- monoclinic Au2In2Se3S [No. 6]: r2SCAN+D3(BJ) reciprocal of the direction-averaged inverse hole effective mass 0.500 m_0
- tetragonal Na2ScBO4 [No. 82]: SevenNet-0 (machine-learned potential) (remark: without LO-TO splitting) maximum zone-center phonon frequency (no LO-TO splitting) 828 1/cm
- orthorhombic Ca3Fe2O5 [No. 71]: GGA-PBEsol (remark: doubtful) ΔHf -2.27 eV/atom
- tetragonal Ga2S2Te [No. 109]: DFT-LDA (remark: doubtful: it includes the strain energy of another functional's geometry) ΔHf -0.60 eV/atom
- monoclinic Ni4CuAgAl6 [No. 12]: MACE-MPA-0 (machine-learned potential) Hill shear modulus 40.24 GPa, Young's modulus (Voigt–Reuss–Hill average) 110.5 GPa, Poisson's ratio (Hill) 0.373, polycrystalline longitudinal sound velocity 5.700 km/s, aggregate shear-wave velocity VS 2.569 km/s, Debye temperature from elastic constants 367.8 K
- ZnSiN2 [I-42d]: HISS min. optical phonon freq. at Γ (imag. as negative) 197.0 1/cm
- SrCo3Ga2 [P6/mmm]: PET-OMat-S (machine-learned potential) incompressibility 106 GPa
- MnAlSi [I4/mmm]: GGA-PBEsol computed energy gap 0.00 eV